First-principles data

crystal & space group & case & method & remark & result \\
\hline
Ti4V3MoN4 & Pmm2 & S substituting for N (site 2 of 4), 25% S & GGA-PBE & - & density of states within about 0.4 eV of the Fermi energy 0.805 states/eV per atom \\
Ba2TiSnO6 & Fm-3m & - & LDA & - & V/N 13.0 A^3/atom \\
Pd2GeSi(100) surface & Pmn21 & 3.5 Å thick film & GGA-PBEsol & - & density of states within about 0.2 eV of the Fermi energy 0.431 states/eV per atom \\
TaMoN2 & P-6 & Nb substituting for Ta (6-fold site), 16.7% Nb & GGA-PBEsol & - & density of states within about 0.4 eV of the Fermi energy 0.494 states/eV per atom \\
ZrO2 & Ccce & F substituting for O, under +1.5% of biaxial strain in the (110) plane, 25% F & LDA & doubtful & total spin moment per cell 0.000 μB; maximum local spin moment 0.000 μB \\
costibite CoSbS(100) surface & Pmn21 & 5.4 Å thick film & GGA-PBE & - & net magnetization 0.16 Bohr magnetons per atom \\
SiGe & I-4m2 & (100) surface, 5.9 Å film, hydrogen-capped & GGA-PBE & - & electron affinity (EA) 3.24 eV \\
Ti4NiAl11 & P4mm & - & r²SCAN & - & density of states within about 0.4 eV of the Fermi energy 0.428 states/eV per atom; spin polarization near E_F -3.69 %; maximum local spin moment 0.653 μB \\
hexagonal GeSb4Te7 & - & Ti_Sb defect (site 1 of 2), dopant: Ti, 8.33% & GGA-PBE & - & total spin moment per cell 1 μB; maximum local spin moment 0.704 μB \\
InAlSb2 & C2 & - & GGA-PBEsol & - & cell length a 6.342 Å; unit cell dimension b 6.329 Å; cell parameter along the c axis 6.345 Å; density 5.025 g/cm^3; average nearest-neighbor distance ⟨d_NN⟩ 2.716 Å; average bond length from Al to its 4 closest atoms 2.687 Å \\
SiSn & P3m1 & (11-20) surface, 8.5 Å film, hydrogen-capped & GGA-PBEsol & - & valence band maximum below the vacuum level 4.59 eV \\
ScVGe4(110) surface & F222 & 8.8 Å thick film & GGA-PBE & - & specific surface energy 1.11 J/m² \\
CaBrCl(110) surface & P2/m & 3.5 Å thick film & r²SCAN & - & average nearest-neighbor distance ⟨d_NN⟩ 2.724 Å; height difference between the highest and lowest nuclei in the film 1.846 Å; min. internuclear distance 2.661 Å \\
LiRh2Si2 & P4/mbm & - & LDA & - & density of states within about 0.4 eV of the Fermi energy 0.256 states/eV per atom \\
Hf2Pt5NiSi8 & Pm & - & r²SCAN & - & density of states within about 0.4 eV of the Fermi energy 0.442 states/eV per atom \\
ScNbSi2(010) surface & Pmc21 & 5.2 Å thick film & GGA-PBE & - & density of states within about 0.2 eV of the Fermi energy 0.954 states/eV per atom \\